Crystal; Symmetry; Case; Theory; Remark; Result
tetragonal silicon disulfide; No. 122; Fe substitutional on Si, 25% Fe; LDA; doubtful: the moment doesn't fit the electron count, so bands are partly filled on this k-mesh; "total spin moment m_s of the cell 3.834 μB; maximum local spin moment 2.767 μB"
Al3GaP3Sb; Amm2; -; vdW-DF3-opt1; -; volume per atom 22 Å³ per atom
KBaCoH6; No. 216; neutral native H interstitial, 36-atom cell; r2SCAN-L; -; "total spin moment m_s of the cell 1 μB; maximum local spin moment 0.598 μB"
ZrIrGa2; No. 63; (001) surface, 12.8 Å film; HSE; -; WF 4.2 eV